Calculated properties

Within r²SCAN + T-matrix and Boltzmann transport, the point defect H_Sb in AlSb (neutral, H relaxed off the site, like an interstitial beside a vacancy) (remark: this method missed its lab check; rough, as an atom is too loosely held to be harmonic) is found to have a number density of defects degrading the 300 K lattice thermal conductivity by 10% of 1e+18 cm⁻³ and a number density of defects degrading the 300 K lattice thermal conductivity by 50% of 1.3e+19 cm⁻³.
The (Ti_Ga–C_O) defect complex in beta-Ga2O3 (C2/m) (charge 0, spin 1/2, on the Ga site with 6 O at a mean 2.00 Å and the O site with 3 Ga at a mean 1.87 Å, about Cs symmetry, nucleus: Ga with 4 O at 1.83 to 1.87 Å, 3.32 Å from the atom with the most spin, mean of 2 alike) was studied in PBEsol on HSE06 geometries (remark: this charge is never the stable one; the isotropic part lacks core polarization), where its gallium-69 contact hyperfine constant equals -8.24 MHz and its Ga-69 dipolar hyperfine constant A_dip (A∥ = A_iso + 2A_dip) equals 0.39 MHz.
The etch step (*O)SiF3 + COF2(g) → *OCOF + SiF4(g) (COF2 breaking the last Si-O back bond; once the site has reacted with 2 HF) on amorphous SiO2 slab carrying 4.1 F atoms per nm² of surface (at the Si that starts bonded to F at 1.56, F at 1.57, F at 1.57 and O at 1.60 Å, whose 1.60 Å bond breaks, 1.45 nm² cell) was studied in transition-state theory on HSE06-D3(BJ)//r²SCAN+rVV10 with a CCSD(T) cluster correction (remark: r2SCAN+rVV10 missed its lab check on barriers; one patch of a glass that a learned potential made; one site of one small amorphous model; the surface is metastable, as it has a lower form), where its log base 10 of the number of barrier crossings per second per open site from the gas at 25 °C and 1 Torr equals -41.1, its log base 10 of the number of barrier crossings per second per open site from the gas at 250 °C and 1 Torr equals -23.7, its log base 10 of the number of barrier crossings per second per open site from the gas at 600 °C and 1 Torr equals -14.3, its log₁₀ of the surface reaction rate constant k (s⁻¹) from the adsorbed state at 25 °C equals -34.8, its log₁₀ of the surface reaction rate constant k (s⁻¹) from the adsorbed state at 250 °C equals -15.6 and its log₁₀ of the surface reaction rate constant k (s⁻¹) from the adsorbed state at 600 °C equals -5.3.
The point defect Mn_i in monoclinic BiSbTe3 (P2/m) (an ordered alloy) was studied in DD-RSH-CAM (remark: this charge state isn't settled), where its shortest Mn–Te bond length, q = +2 equals 2.91 Å.
Within LAK on r²SCAN geometries, MgZnO2(Pmc21):Mo_Mg 6.25%, 1.3×10²¹ cm⁻³ (ordered alloy, periodic array of neutral dopants, at the undoped r2SCAN lattice, site symmetry 1, no spin-orbit coupling) (remark: the same calculation in HSE06 missed its lab check; another form is close in energy, and other methods may prefer it) is found to have a calculated electron-induced band gap change in the pristine host (jellium model, equal carrier density) of -0.011 eV, a shift of the absorption edge to higher energy in the dopant-free host with the same number of extra electrons in jellium of 1.085 eV, an optical effective mass for the same electron doping modelled by a uniform neutralising background instead of dopants of 0.504 m0 and an unscreened free-carrier plasma energy of the undoped crystal with as many electrons and a uniform neutralising background of 1.90 eV.
An O atom (bonded to 1 In and 2 Ga at 1.87 to 2.08 Å) in amorphous InGaO_x (In/Ga = 1/5) (defect-free, quenched sample 3) was studied in LAK on r²SCAN geometries (remark: such values missed their lab check; a learned potential made the glass), where its electric quadrupole coupling constant C_Q of the O-17 nucleus equals 6.00 MHz.
Within r2SCAN, an O atom (bonded to 3 In; 3.82 Å from the defect) at interstitial H (charge -1; as H on metal; nearest metals In at 1.7 Å, In at 2.7 Å, In at 2.9 Å, In at 3.3 Å and In at 3.4 Å) in amorphous InGaO_x (In/Ga = 2/1) (remark: not checked against measurements; a learned potential made the glass; usually not the lowest form at this charge; includes a lasting rearrangement of the glass; without the cell's charged background, about 0.2 eV higher per unit of positive charge; with the core hole its sign may differ) is found to have an O 1s XPS binding energy shift (initial-state approximation) referenced to the mean of all O sites in the defect-free film of 0.06 eV and an O 1s BE shift (initial state only, same atom, defective minus pristine) of -0.15 eV.
Ni on B's site at the perfect screw dislocation in cubic BN (F-43m) (Burgers vector 1/2⟨110⟩, line along ⟨110⟩, lowest core structure found, one defect per 10.2 Å of line) was studied in r2SCAN, where its nearest-neighbour distance of Ni in the bulk, charge state -1 equals 1.80 Å, its Löwdin charge of Ni in the bulk, charge state -1 equals 1.21 e and its Hirshfeld moment on the Ni atom in the bulk crystal (q = -1) equals 1.40 μ_B.
Within r2SCAN, Se on C's site in C (Fd-3m) (net spin 0 μB at charge 0 and 1 μB at charge -1, in a metastable form at charge 0) (remark: one charge would lose its carrier to a band; such values missed their lab check) is found to have an E_rel (q = 0, from the q = -1 geometry) of 0.28 eV, a Huang–Rhys S of the final charge state 0 after a vertical transition at the geometry of charge state -1 of 7.8, an effective phonon energy ħΩ in charge state 0, along the 0/-1 configuration coordinate of 36 meV and an effective phonon energy ħΩ in charge state -1, along the 0/-1 configuration coordinate of 29 meV.
Within HSE06-D3(BJ)//r²SCAN+rVV10, the etch step (*N)2(*NH)SiF + H2O(g) → (*N)(*NH)SiF(OH) + *NH (H2O breaking the Si-N back bond (to *N)) on β-Si3N4(0001) with 6.0 × 10¹⁴ F/cm² and 6.0 × 10¹⁴ NH/cm² (1.50 nm² cell) (remark: r2SCAN+rVV10 missed its lab check on barriers) is found to have an activation barrier relative to the adsorbed reactants of 1.83 eV, a transition-state energy minus the sum of the isolated reactant energies of 1.44 eV and a reverse activation energy of 0.66 eV.
Within r²SCAN with a full core hole, an O atom (neighbours In at 2.09 Å (which has 5 O), In at 2.22 Å (6 O), In at 2.29 Å (6 O), In at 2.31 Å (6 O)) in amorphous InZnO_x (In/Zn = 1/2) (defect-free, quenched sample 6, 1 eV broadening, energy scale calibrated to ZnO's measured peak) (remark: not checked against measurements; a learned potential made the glass) is found to have an O K-edge absorption cross section at the 1st of 2 peaks of 1.10 Mb and a σ_peak (O K-edge, 2nd of 2 peaks) of 0.86 Mb.
The point defect Cu_Ti in rutile TiO2 (P42/mnm) (net spin 4 μB at charge +1 and 3 μB at charge 0) was studied in HISS (remark: the same atoms are lower as another defect; depends on the cell's size; such values missed their lab check), where its vertical emission energy for radiative capture of an electron by the defect in charge state +1 equals 1.98 eV.
the Si-H bond cleavage of cluster Si(GeH3)3-H (SiGe model) by HF2⁻(aq) with NH4⁺(aq) (3 further explicit waters, etchant at 1 mol/L, its parts already together, associative path) was studied in LC-ωPBE-D3(BJ)/SMD//B3LYP-D4 (remark: this method missed its lab check; no saddle was found, so a constrained structure stands in for it), where its activation free energy ΔG‡ from the isolated reactants to TS1 at 25 °C (H transfer with formation of the Si-F bond) equals 77.4 kJ/mol.
The reaction Si-Si + NH3 → Si-NH2 + H-Si of one molecule with one Si-Si bond in SiN:H (Si-rich, amorphous, H content 13 at.%, model Si52N56H16) (at one 2.43 Å bond picked for a low transition state, with the attacked Si bonded to 3 N and 1 Si, and the leaving Si to 1 H, 2 N and 1 Si at angles of 106°, 110° and 117° to the bond) was studied in r²SCAN+rVV10 (remark: the glass is a bond-switching model; other bonds change too), where its zero-point energy correction to the reaction energy (relative to the free gas and the empty glass) equals 0.12 eV.
An O atom (neighbours Zn at 1.91 Å (which has 4 O), Zn at 1.97 Å (4 O), In at 2.02 Å (6 O)) in a-InGaZnO4 obtained at a quenching rate of 3 K ps⁻¹ (defect-free, quenched sample 2, rearranged to a lower form, 1 eV broadening, energy scale calibrated to ZnO's measured peak) was studied in LAK with a full core hole on r²SCAN geometries (remark: such values missed their lab check; a learned potential made the glass), where its O K-edge onset energy (σ = 0.25 Mb) equals 531.48 eV, its centroid energy of the O K-edge absorption spectrum between 528 and 548 eV equals 538.48 eV, its location of the 1st of 5 maxima in the O K-edge absorption cross-section equals 533.9 eV, its photon energy of O K-edge absorption peak 2 of 5 equals 536.9 eV, its position of the 3rd of 5 oxygen K-edge X-ray absorption peaks equals 538.7 eV and its O K-edge NEXAFS peak position (4th of 5) equals 542.7 eV.
gaseous Pt(CO)2(NCMe) (name: (acetonitrile)dicarbonylplatinum) was studied in ωB97M-V without VV10//ωB97X-D3(BJ) (remark: not checked against measurements), where its rotationally averaged electronic polarisability in the static limit equals 14.3 Å3.